First-principles data

r2SCAN+rVV10 run on cubic NaCl(100) with a cubic BaO(100) overlayer finished: ideal work of separation (W_sep) = 0.571 J/m^2, shortest interfacial contact distance = 2.78 Å, interface dipole Δ = -1.36 eV
r2SCAN+rVV10 run on orthorhombic PdS2(001) with a tetragonal BiOCl(001) overlayer finished: ideal work of separation (W_sep) = 0.377 J/m^2, shortest interfacial contact distance = 3.30 Å, interface dipole Δ = 0.0819 eV